DFT results

Compound	Space group	Functional	Electron effective mass [m0]
orthorhombic Cd3SeTe2	Imm2	DFT (PBE)	0.04